{"compound": "orthorhombic LiAlSe2", "space_group": "Aem2", "method": "TASK", "remark": "doubtful", "hole mass (harmonic mean over directions) [m_e]": 1.216}
{"compound": "rhombohedral Cd2Zn3S2Te3", "space_group": "R3m", "method": "r²SCAN", "formation energy [eV/atom]": -0.62}
{"compound": "tetragonal CsO2", "method": "LAK", "mean Fermi velocity [10⁵ m/s]": 0.952}
{"compound": "monoclinic MoCo2NiSi5", "space_group": "Cm", "method": "LDA", "remark": "doubtful: it includes the strain energy of another functional's geometry", "formation energy [eV/atom]": -0.50}